Simulation summary

At the PBE level, MgZnO2 (space group P3m1) (remark: without LO-TO splitting) shows a highest zone-center phonon frequency of 516 cm-1.